DFT results

According to HISS+SOC, C12H8AgN5O3 (space group C2) (at 3 GPa) has a calculated band gap of 3.49 eV. According to HSE06 hybrid DFT, ordered In0.5Al0.5P0.5As0.5 (space group P3m1, trigonal) (+3% uniaxial strain along [1-100], other dimensions held) has a calculated band gap of 1.40 eV. At the HSE06 hybrid DFT level, CsDyO2 (space group R-3m, rhombohedral) (on the lattice of RbDyO2) shows a calculated band gap of 0.00 eV. At the HSE06 hybrid DFT level, PNO (space group Cc) shows a calculated band gap of 6.74 eV. According to r2SCAN meta-GGA, Al2TiO5 (space group Pnnm, orthorhombic) (at 10 GPa) has a calculated band gap of 4.29 eV. According to GGA-PBEsol, ErPSe4 (space group I4_1/amd, tetragonal) has a calculated band gap of 0.00 eV. According to DFT-LDA, Ti4O5 (space group I4/m, tetragonal) (-2% biaxial strain in the (001) plane) has a calculated band gap of 0.00 eV. At the BEEF-vdW level, ordered Cd0.75Mg0.25Se (space group R3m, rhombohedral) shows a calculated band gap of 0.84 eV.